First-principles data

At the HSE level, trigonal Ra3Gd2MoO9 (radium gadolinium molybdenum oxide) in P-3m1, trigonal shows a theoretical minimum direct band gap of 3.16 eV and a theoretical electronic band gap Eg with SOC included of 3.08 eV. At the r²SCAN level, orthorhombic Y2PSe in Pmmn, orthorhombic shows a reflectance at 450 nm of 23 %, a reflectance at 550 nm of 15 %, a reflectance at 633 nm of 9 % and a reflectance at 650 nm of 10 %. At the r²SCAN+rVV10 level, RbBaCuCl4 in P21/m shows a ΔE(VB1–VB2) of 0.00 eV. According to r²SCAN, tetragonal LaY2MgO (lanthanum yttrium magnesium oxide) in P4/mmm, tetragonal has a volume per atom of 24 A^3/atom.